First-principles data

We ran DFT (LDA) on the (101) face of Ti₄RhPd (space group P4/mmm) (11.6 Å film) and found that its average DOS within approximately ±0.2 eV of the Fermi level is 0.902 states/eV per atom.

We ran DFT-PBEsol on the (001) surface of BaCuSn2 (space group Cmcm) (4.6 Å film) and found that its average DOS within approximately ±0.2 eV of the Fermi level is 0.692 states/eV per atom.